Q: What does HSE06-D3(BJ)//r2SCAN+rVV10 give for the reaction O-H* + HfCpCl3 → O-HfCl3* + CpH (HfCpCl3 = trichloro(cyclopentadienyl)hafnium) at a full inhibitor layer of acetic acid (bound by AcOH + OH* → C2H3O2* + H2O; 6.7 per nm²), less one molecule per cell, on a-HfO₂ (6.7 OH/nm²) (surface cell area 1.19 nm²) (remark: not checked against measurements; a lower path may exist; a surface atom is drawn up, over an unknown barrier; an unconfirmed saddle; one patch of a glass that a learned potential made; the top may be a constrained point on the way into the layer)?
A: The ΔE‡ relative to the separated reactants is 0.70 eV, the activation barrier from the adsorbed state is 1.98 eV and the transition-state destabilization by the inhibitor (positive if raised), inhibited minus uninhibited surface at their respective best sites is 2.01 eV.